Computed values

crystal & system & functional & remark & ΔE vs. H(ads) [eV] \\
\hline
Si/Ti-terminated TiSi(210) with H in a subsurface interstitial position & axes b < c < a, the most weakly bound atom of an adsorbed layer of 10.3 H atoms/nm² (10 per cell), with the others left on the surface, most stable site up to 2.15 Å deep & BEEF-vdW on rescaled rev-vdW-DF2 geometries & the same calculation in rev-vdW-DF2 missed its lab check on pure metals & 0.08 \\
H at a subsurface interstitial site of Rh(100) & H adlayer at 10.4 at./nm² (6 at./cell), most weakly held atom buried at its energetically preferred site 2.15–4.3 Å down, rest of the layer still on the surface & BEEF-vdW on rescaled rev-vdW-DF2 geometries & the same calculation in rev-vdW-DF2 missed its lab check on pure metals & 0.69 \\